DFT results

crystal & symmetry & theory & hole effective mass (harmonic mean over directions) [m_0] \\
\hline
ordered PbZn3Se2Te1.5S0.5 & #42 & PBEsol & 0.878 \\